DFT results

PET-OMat-S (machine-learned potential) gives NiCu4Ag4 (I4/mmm) a VRH shear modulus G of 30.46 GPa, a Hill-averaged Young's modulus of 84.10 GPa, a C11 of 152.0 GPa, a C12 of 86.10 GPa, a C13 of 112.1 GPa and a C33 of 130.1 GPa. PET-OMAD-S (machine-learned potential) gives Ti12AlSi5C6 (P-62m) a VRH shear modulus G of 115.7 GPa, a Hill-averaged Young's modulus of 278.8 GPa, a C11 of 286.2 GPa, a C12 of 83.87 GPa, a C13 of 93.77 GPa and a C33 of 304.5 GPa. SOGGA predicts that Ba4AsBr5 (Immm) has a VRH shear modulus G of 11.20 GPa, a Hill-averaged Young's modulus of 28.90 GPa, a Poisson's ratio ν_H in the Hill approximation of 0.290, a polycrystalline longitudinal elastic wave velocity v_l of 2.925 km/s and a transverse acoustic velocity v_T in polycrystalline form of 1.592 km/s. PBEsol gives Mg2SiSe4 (Fd-3m) a VRH shear modulus G of 29.60 GPa, a Hill-averaged Young's modulus of 76.99 GPa, a C11 of 94.52 GPa, a C12 of 49.32 GPa, a C44 of 35.45 GPa and a Poisson's ratio ν_H in the Hill approximation of 0.301. PET-OMat-S (machine-learned potential) predicts that MgZrPdHg (F-43m) has a VRH shear modulus G of 29.46 GPa, a Hill-averaged Young's modulus of 80.52 GPa, a C11 of 123.0 GPa, a C12 of 89.23 GPa, a C44 of 42.77 GPa and a Poisson's ratio ν_H in the Hill approximation of 0.366. PET-OMat-S (machine-learned potential) gives VPd (P4/mmm) a VRH shear modulus G of 92.83 GPa, a Hill-averaged Young's modulus of 238.2 GPa, a C11 of 371.2 GPa, a C12 of 66.16 GPa, a C13 of 111.8 GPa and a C33 of 326.6 GPa. PET-MAD-S 1.6 (machine-learned potential) predicts that HgPb3S3Se (Pmmm) has a VRH shear modulus G of 16.82 GPa, a Hill-averaged Young's modulus of 45.86 GPa, a Poisson's ratio ν_H in the Hill approximation of 0.363, a polycrystalline longitudinal elastic wave velocity v_l of 3.145 km/s, a transverse acoustic velocity v_T in polycrystalline form of 1.459 km/s and an elastic-constant Debye temperature T_D of 164.7 K. PET-OMat-S (machine-learned potential) predicts that Ni4AuAl3 (P4/mmm) has a VRH shear modulus G of 58.29 GPa, a Hill-averaged Young's modulus of 156.2 GPa, a C11 of 244.3 GPa, a C12 of 95.47 GPa, a C13 of 148.9 GPa and a C33 of 187.5 GPa. PET-OMat-S (machine-learned potential) predicts that RhCo4 (I4/m) has a VRH shear modulus G of 83.20 GPa, a Hill-averaged Young's modulus of 208.8 GPa, a C11 of 232.4 GPa, a C12 of 82.00 GPa, a C13 of 112.5 GPa and a C33 of 199.3 GPa. PBEsol predicts that MgLi2SnS4 (I-42m) has a VRH shear modulus G of 15.80 GPa, a Hill-averaged Young's modulus of 41.98 GPa, a C11 of 56.17 GPa, a C12 of 40.99 GPa and a C13 of 32.49 GPa. PET-MAD-S 1.6 (machine-learned potential) predicts that Li3BiS4 (I4/mmm) has a VRH shear modulus G of 21.56 GPa, a Hill-averaged Young's modulus of 55.88 GPa, a C11 of 108.0 GPa, a C12 of 22.67 GPa, a C13 of 21.37 GPa and a C33 of 71.25 GPa. rVV10 predicts that Sr2Pb4I11Br (Pm) has a VRH shear modulus G of 7.02 GPa, a Hill-averaged Young's modulus of 18.38 GPa and a Poisson's ratio ν_H in the Hill approximation of 0.308. PET-OMat-S (machine-learned potential) predicts that Ca2MgCo2 (Immm) (on the lattice of Ca2MgRh2) has a VRH shear modulus G of 20.48 GPa, a Hill-averaged Young's modulus of 50.90 GPa, a Poisson's ratio ν_H in the Hill approximation of 0.243, a polycrystalline longitudinal elastic wave velocity v_l of 4.221 km/s, a transverse acoustic velocity v_T in polycrystalline form of 2.461 km/s and an elastic-constant Debye temperature T_D of 290.8 K. SevenNet-l3i5 (machine-learned potential) predicts that HfZrSn2O8 (Pm) has a VRH shear modulus G of 47.92 GPa, a Hill-averaged Young's modulus of 127.9 GPa, a Poisson's ratio ν_H in the Hill approximation of 0.335, a polycrystalline longitudinal elastic wave velocity v_l of 5.168 km/s, a transverse acoustic velocity v_T in polycrystalline form of 2.577 km/s and an elastic-constant Debye temperature T_D of 374.2 K. MACE-MPA-0 (machine-learned potential) gives HfRhIn5 (P4/mmm) a VRH shear modulus G of 32.73 GPa, a Hill-averaged Young's modulus of 86.37 GPa, a C11 of 120.8 GPa, a C12 of 50.05 GPa, a C13 of 64.81 GPa and a C33 of 117.5 GPa. PET-MAD-S 1.6 (machine-learned potential) predicts that Lu4CSeS (Imma) has a VRH shear modulus G of 67.08 GPa, a Hill-averaged Young's modulus of 159.5 GPa, a Poisson's ratio ν_H in the Hill approximation of 0.189, a polycrystalline longitudinal elastic wave velocity v_l of 4.416 km/s, a transverse acoustic velocity v_T in polycrystalline form of 2.734 km/s and an elastic-constant Debye temperature T_D of 321.5 K. EAM (force field) gives ordered Mo0.5W0.5Al5 (P312) a VRH shear modulus G of 20.60 GPa, a Hill-averaged Young's modulus of 56.21 GPa, a C11 of 106.7 GPa, a C12 of 60.77 GPa, a C13 of 45.20 GPa and a C33 of 106.8 GPa. PBEsol predicts that GeHfO4 (Amm2) has a VRH shear modulus G of 12.96 GPa, a Hill-averaged Young's modulus of 31.78 GPa, a Poisson's ratio ν_H in the Hill approximation of 0.226, a polycrystalline longitudinal elastic wave velocity v_l of 3.142 km/s and a transverse acoustic velocity v_T in polycrystalline form of 1.869 km/s. r2SCAN gives Sc3In3TiSe8 (R-3m) a VRH shear modulus G of 26.17 GPa, a Hill-averaged Young's modulus of 63.72 GPa, a C11 of 86.17 GPa, a C12 of 21.40 GPa, a C13 of 17.97 GPa and a C33 of 57.83 GPa. SevenNet-l3i5 (machine-learned potential) predicts that Ba2Mg6GaSi2 (Cm) has a VRH shear modulus G of 16.34 GPa, a Hill-averaged Young's modulus of 42.54 GPa, a Poisson's ratio ν_H in the Hill approximation of 0.302, a polycrystalline longitudinal elastic wave velocity v_l of 4.346 km/s, a transverse acoustic velocity v_T in polycrystalline form of 2.316 km/s and an elastic-constant Debye temperature T_D of 256.5 K. PET-OMat-S (machine-learned potential) predicts that VCo2Pb (Fm-3m) has a VRH shear modulus G of 32.54 GPa, a Hill-averaged Young's modulus of 90.75 GPa, a Poisson's ratio ν_H in the Hill approximation of 0.394, a polycrystalline longitudinal elastic wave velocity v_l of 4.154 km/s, a transverse acoustic velocity v_T in polycrystalline form of 1.735 km/s and an elastic-constant Debye temperature T_D of 239.9 K. PET-MAD-S 1.6 (machine-learned potential) gives IrAuS4 (P2/m) a VRH shear modulus G of 47.84 GPa, a Hill-averaged Young's modulus of 114.4 GPa, a Poisson's ratio ν_H in the Hill approximation of 0.196, a polycrystalline longitudinal elastic wave velocity v_l of 4.085 km/s, a transverse acoustic velocity v_T in polycrystalline form of 2.512 km/s and an elastic-constant Debye temperature T_D of 309.9 K. r2SCAN gives Si3Bi4 (P-43m) a VRH shear modulus G of 20.44 GPa, a Hill-averaged Young's modulus of 52.84 GPa, a C11 of 63.58 GPa, a C12 of 31.82 GPa and a C44 of 24.21 GPa. PET-OMAD-S (machine-learned potential) predicts that Ba4As2S (Fd-3m) has a VRH shear modulus G of 8.46 GPa, a Hill-averaged Young's modulus of 23.04 GPa, a C11 of 35.20 GPa, a C12 of 24.18 GPa, a C44 of 11.27 GPa and a Poisson's ratio ν_H in the Hill approximation of 0.362. PBEsol gives Sr2AlNbO6 (Fm-3m) a VRH shear modulus G of 113.0 GPa, a Hill-averaged Young's modulus of 280.4 GPa, a C11 of 317.9 GPa, a C12 of 112.0 GPa and a C44 of 120.2 GPa. PET-OMAD-S (machine-learned potential) gives Ca4N2HCl (R-3m) a VRH shear modulus G of 43.16 GPa, a Hill-averaged Young's modulus of 104.0 GPa, a C11 of 135.5 GPa, a C12 of 34.87 GPa, a C13 of 24.79 GPa and a C33 of 96.93 GPa. PET-OMat-S (machine-learned potential) gives Sc5HfMn4 (P4/mmm) (remark: doubtful: it relaxed to a cell whose proportions differ from the given one's by over 8%) a VRH shear modulus G of 29.28 GPa, a Hill-averaged Young's modulus of 71.30 GPa, a C11 of 82.22 GPa, a C12 of 21.52 GPa, a C13 of 35.68 GPa and a C33 of 42.46 GPa. PET-MAD-S 1.6 (machine-learned potential) predicts that Ta3Tl2S6 (R32) has a VRH shear modulus G of 29.90 GPa, a Hill-averaged Young's modulus of 76.28 GPa, a C11 of 139.7 GPa, a C12 of 36.55 GPa, a C13 of 23.50 GPa and a C33 of 82.78 GPa. PET-OMat-S (machine-learned potential) gives Zr6Al2PN (C2/m) a VRH shear modulus G of 61.68 GPa, a Hill-averaged Young's modulus of 156.6 GPa, a Poisson's ratio ν_H in the Hill approximation of 0.270, a polycrystalline longitudinal elastic wave velocity v_l of 5.895 km/s, a transverse acoustic velocity v_T in polycrystalline form of 3.312 km/s and an elastic-constant Debye temperature T_D of 410.6 K. PET-OMat-S (machine-learned potential) predicts that NbWMo6 (P4/mmm) has a VRH shear modulus G of 107.7 GPa, a Hill-averaged Young's modulus of 281.6 GPa, a C11 of 382.3 GPa, a C12 of 201.1 GPa, a C13 of 151.4 GPa and a C33 of 428.9 GPa. SevenNet-l3i5 (machine-learned potential) predicts that Ca2SeF2 (P-3m1) has a VRH shear modulus G of 32.01 GPa, a Hill-averaged Young's modulus of 80.37 GPa, a C11 of 86.58 GPa, a C12 of 29.44 GPa, a C13 of 39.60 GPa and a C33 of 108.4 GPa. SevenNet-l3i5 (machine-learned potential) gives ZnBeSeTe (P3m1) a VRH shear modulus G of 21.67 GPa, a Hill-averaged Young's modulus of 57.05 GPa, a C11 of 80.18 GPa, a C12 of 41.20 GPa, a C13 of 30.42 GPa and a C33 of 102.8 GPa.